{"formula": "Zr8C5N3", "sg": "R-3m", "case": "Cl substituting for N, on 1 of 6 sublattice sites", "xc": "GGA-PBEsol", "density of states within about 0.4 eV of the Fermi level [states/eV per atom]": 0.270}
{"formula": "TaSi4C5", "sg": "P3m1", "case": "Ga substituting for Ta, on 1 of 4 sublattice sites", "xc": "r²SCAN-L", "density of states within about 0.4 eV of the Fermi level [states/eV per atom]": 0.085}
{"formula": "CaF2-type cobalt disilicide", "xc": "r²SCAN", "density of states within about 0.4 eV of the Fermi level [states/eV per atom]": 0.346}
{"formula": "HfZr3N4", "sg": "C2/m", "xc": "r²SCAN", "density of states within about 0.4 eV of the Fermi level [states/eV per atom]": 0.310}
{"formula": "TaPt3Se8", "sg": "P-3m1", "case": "neutral Pt antisite on the Se site (site 1 of 4), 36-atom host supercell", "xc": "r²SCAN+D3(BJ)-ATM", "density of states within about 0.4 eV of the Fermi level [states/eV per atom]": 0.208}
{"formula": "AuCu3Al2", "sg": "C2/c", "case": "neutral Al antisite on the Cu site (next to 6 Al, 2 Au and 4 Cu), 48-atom host supercell", "xc": "HSE", "density of states within about 0.4 eV of the Fermi level [states/eV per atom]": 0.196}
{"formula": "FeZnO3", "sg": "R-3", "case": "In substituting for Zn, 1 in 8", "xc": "r²SCAN", "remark": "doubtful: the cells may differ in a second way, such as a distortion that only some of them made, so their differences needn't come from the stated change", "density of states within about 0.4 eV of the Fermi level [states/eV per atom]": 0.210, "spin polarisation near the Fermi level [%]": 42.90, "largest spin moment on one atom [μB]": 3.939}
{"formula": "CoPd2Ge7Sb", "sg": "P1", "xc": "r²SCAN", "density of states within about 0.4 eV of the Fermi level [states/eV per atom]": 0.333}
{"formula": "Y4IrSi7", "sg": "Cmmm", "case": "close pair", "xc": "r²SCAN", "density of states within about 0.4 eV of the Fermi level [states/eV per atom]": 0.398}
{"formula": "Sr3Ni4Ge4", "sg": "I-43m", "case": "neutral vacant Sr site, 33-atom host supercell", "xc": "BEEF-vdW", "density of states within about 0.4 eV of the Fermi level [states/eV per atom]": 0.618}
{"formula": "YRh4B4", "sg": "P42/nmc", "case": "S substituting for B, on 1 of 16 sublattice sites", "xc": "N12", "density of states within about 0.4 eV of the Fermi level [states/eV per atom]": 0.394}
{"formula": "O3-type sodium titanium disulfide", "xc": "r²SCAN", "density of states within about 0.4 eV of the Fermi level [states/eV per atom]": 0.599}
{"formula": "La2AuZnSi2", "sg": "P-6m2", "xc": "GGA-PBEsol", "density of states within about 0.4 eV of the Fermi level [states/eV per atom]": 0.691}
{"formula": "Zr2MoGe2", "sg": "P4/mbm", "xc": "r²SCAN", "density of states within about 0.4 eV of the Fermi level [states/eV per atom]": 0.348, "elastic constant C13 [GPa]": 99.41, "elastic constant C33 [GPa]": 248.3, "elastic constant C44 [GPa]": 121.5, "shear modulus (Hill average) [GPa]": 73.39, "Young's modulus (Hill average) [GPa]": 191.3}
{"formula": "TiNb2Mo5", "sg": "I4/mmm", "case": "Ta substituting for Ti, on 1 of 4 sublattice sites", "xc": "BEEF-vdW", "density of states within about 0.4 eV of the Fermi level [states/eV per atom]": 0.746}
{"formula": "PtPd2Ni9", "sg": "P4/mmm", "case": "Ag substituting for Pt, on 1 of 4 sublattice sites", "xc": "GGA-PBEsol", "density of states within about 0.4 eV of the Fermi level [states/eV per atom]": 1.478, "spin polarisation near the Fermi level [%]": -60.64, "net spin moment of the cell [μB]": 28.04, "largest spin moment on one atom [μB]": 0.726}
{"formula": "WRh3", "sg": "C2/m", "xc": "HSE", "density of states within about 0.4 eV of the Fermi level [states/eV per atom]": 0.483}
{"formula": "Cu2GeS3 (copper germanium sulphide)", "sg": "Imm2", "xc": "DFT-LDA", "density of states within about 0.4 eV of the Fermi level [states/eV per atom]": 0.137}
{"formula": "Ti4RhPd", "sg": "P4/mmm", "case": "neutral Rh vacancy, 54-atom cell", "xc": "LAK", "density of states within about 0.4 eV of the Fermi level [states/eV per atom]": 0.653}
{"formula": "Cu2NiAsS4", "sg": "I-42m", "xc": "GGA-PBEsol", "density of states within about 0.4 eV of the Fermi level [states/eV per atom]": 0.546}
{"formula": "NbPt2", "sg": "Immm", "xc": "HSE", "density of states within about 0.4 eV of the Fermi level [states/eV per atom]": 0.436}
{"formula": "V6IrAl", "sg": "Pm-3", "case": "neutral H in an interstitial position, 32-atom host supercell", "xc": "rev-vdW-DF2", "density of states within about 0.4 eV of the Fermi level [states/eV per atom]": 0.949}
{"formula": "NbMo3SSe7", "sg": "P3m1", "case": "neutral vacant Mo site (site 2 of 3), 36-atom host supercell", "xc": "GFN1-xTB (tight binding)", "remark": "doubtful: it relaxed to a cell whose proportions differ from the given one's by over 8%", "density of states within about 0.4 eV of the Fermi level [states/eV per atom]": 0.547}
{"formula": "Pd3Sn2S2", "sg": "I213", "case": "neutral Sn self-interstitial, 28-atom host supercell", "xc": "WC", "density of states within about 0.4 eV of the Fermi level [states/eV per atom]": 0.356}